First-principles data

With r²SCAN, we obtain for CdPt2Ca2 [Immm, No. 71] a density of states N(E) averaged over approximately EF ± 0.2 eV of 0.390 states/eV per atom. Calculations on the (100) facet of PtIr5 [Cmmm, No. 65] (film thickness 5.8 Å) with HSE06 yield a calculated energy gap of 0.0 eV. Experimentally, ZnSnP2 (chalcopyrite, I-42d) has a band gap of 1.45 eV (300 K, direct, undoped). With r2SCAN+rVV10, we obtain for a S-on-P substitution in ordered chalcopyrite zinc tin phosphide (1 out of 16) a calculated width of the largest electronic gap close to EF of 0.918 eV and a calculated energy gap between occupied and unoccupied states of 0.000 eV. With AM05, we obtain for a neutral Al-on-Cu antisite defect (next to 3 Ag and 9 Cu) in Al3Cu2Ag3 [P3m1, No. 156] (calculated in a cell of 32 atoms) a density of states N(E) averaged over approximately EF ± 0.4 eV of 0.311 states/eV per atom. With r2SCAN+SOC, we obtain for the (110) facet of Al3Sc2La [P4/mmm, No. 123] (film thickness 7.3 Å) a work function φ of 3.6 eV. Calculations on the (100) facet of LaSeCl [Pnma, No. 62] (film thickness 11.3 Å) with r²SCAN yield an ionization energy of 6.0 eV. With B1WC, we obtain for AlGa3B3N7 [R3m, No. 160] a calculated width of the largest electronic gap close to EF of 3.947 eV and a calculated energy gap between occupied and unoccupied states of 3.947 eV. With HISS, we obtain for the (110) facet of Zn2SrCs2S4 [C2/m, No. 12] (film thickness 11.8 Å) an electron affinity χ of 2.0 eV. Calculations on Ru substituting for Ge in Sr2GeO4 [P21/c] (1 in 4) with HSE06 yield a substitutional energy of 4.0 eV. Calculations on a Ti-on-vanadium substitution in trirutile VTa2O6 (1 out of 4) with PBEsol+DMFT (remark: not the ground state) yield a highest long-lived on-site d-electron moment in the paramagnetic (PM) phase of 2.890 Bohr magnetons and a largest instantaneous d-shell moment m_inst of 2.991 Bohr magnetons. With N12, we obtain for a Zn-on-Ga substitution in GaRh2CaGe [I4mm, No. 107] (1 out of 5) a substitutional energy of 1.0 eV. With r2SCAN+rVV10, we obtain for a neutral vacant P site (next to 2 B) in GaB3N2P2 [Cm, No. 8] (calculated in a cell of 32 atoms) a density of states N(E) averaged over approximately EF ± 0.4 eV of 0.142 states/eV per atom. With PET-OMAD-S (machine-learned potential), we obtain for Al2La3Ge4 [C2/m, No. 12] a Debye temperature (elastic) of 236.6 K. With HISS, we obtain for the (100) facet of TaLa2N3O [Immm, No. 71] (film thickness 4.0 Å) (remark: doubtful: it includes the strain energy of another functional's geometry) an E_surf of 1.1 J/m2. Calculations on a Si-on-Mg substitution in wolframite-type magnesium molybdate (1 out of 4) with PBEsol+DMFT yield a highest long-lived on-site d-electron moment in the paramagnetic (PM) phase of 0.863 Bohr magnetons and a largest instantaneous d-shell moment m_inst of 1.653 Bohr magnetons. Calculations on CuScCaSrO6 [F-43m, No. 216] with MS-PBEl yield a ΔEf of -2.0 eV atom⁻¹. With LDA, we obtain for a sheet of Hf3S5Te [P31m, No. 157] (4-layer stack) a directionally averaged hole effective mass (harmonic mean) of 0.221 m₀. Calculations on the (110) facet of GaNi8Pt2 [C2/m, No. 12] (film thickness 10.4 Å) with GGA-PBEsol yield an E_surf of 2.6 J/m2. With PET-OMat-S (machine-learned potential), we obtain for a neutral N interstitial in InZn4Ba2Ge3 [P-4m2, No. 115] (30 atoms per supercell, pure elements as reference) an E_form of 0.8 eV. With r²SCAN, we obtain for an O-on-N substitution (next to 2 Nb and 4 W) in W2NbCN2 [Amm2, No. 38] (doped with 25% oxygen) a lattice parameter a of 2.871 Å, a unit-cell parameter b of 2.911 Å, a length of lattice vector c of 15.25 Å, an average bond length at the dopant site (6 nearest neighbors) of 2.259 Å and an atomic volume change ΔΩ/Ω0 of 1.251 %. Calculations on the (001) surface of NiCu2Sn4 [C2/m] (15.4 Å film) with LDA yield a work function φ of 4.4 eV. With MS0, we obtain for Ni3In [Pm-3m] a magnetic moment of 0.3 μB/atom. Calculations on a neutral Cd self-interstitial in HgCd2O3 [Cm, No. 8] (calculated in a cell of 30 atoms) with PBEsol0 yield a calculated width of the largest electronic gap close to EF of 1.870 eV and a calculated energy gap between occupied and unoccupied states of 1.870 eV. With vdW-DF3-opt2, we obtain for the (010) facet of germanium disulfide [Fdd2, No. 43] (film thickness 9.4 Å) an ionization energy of 6.4 eV.